Compound, System, Theory, Remark, ΔE for removal of neutral SiF₃ to infinity (all atoms frozen) [eV]
"Si(111), with one H on each top Si atom, then modified (added HF: 5.2 per nm²)", "recoil ejection of SiF3 from the surface, kick along the outward normal to the group SiF3 as a whole, which has 1 Si-Si bond to the surface and whose Si lies 1.13 Å below the highest atom, 1.15 nm² cell at 0 K", HSE06 on r2SCAN geometries, the same calculation in r2SCAN missed its lab check on differences between elements' cohesive energies, 3.35